Calculated properties

Compound	Space group	System	Method	Remark	Result
SrRh2O6	P-31m, trigonal	-	DFT-PBEsol	-	formation energy -1.25 eV atom⁻¹
Sr2SiGeH12	R-3m	+2.4% biaxial strain in the (0001) plane, other dimensions held	DFT-HSE06	doubtful	harmonic average of the effective mass of holes over crystal directions 0.728 m0
Zn4SSe3	Amm2	-	DFT-PBEsol	-	theoretical bandgap 1.31 eV
Ti3Nb2C4	C2/m, monoclinic	-3.6% biaxial strain in the (010) plane	DFT-PBEsol	-	density of states N(E) averaged over approximately E_F ± 0.2 eV 0.336 states/eV per atom; strain energy per atom 54.39 meV atom⁻¹; mean biaxial stress (tension positive) -21.67 GPa
Cs4Ag2PAs	Amm2, orthorhombic	-1.6% biaxial strain in the (100) plane	DFT-HSE06	-	mean atomic volume 36.1 Å^3/atom
MoSe3 (molybdenum triselenide)	Imma, orthorhombic	-	WC	-	mean atomic volume 22.1 Å^3/atom
LaCoSb	I41md, tetragonal	-	HISS	doubtful: it relaxed to a cell whose proportions differ from the given one's by over 8%	theoretical bandgap 0.00 eV
Co3CuSe4S4	C2/m, monoclinic	+1.5% shear strain between [010] and [100]	DFT-PBEsol	-	density of states N(E) averaged over approximately E_F ± 0.4 eV 0.543 states/eV per atom; strain energy per atom 0.308 meV atom⁻¹; tangential stress 0.406 GPa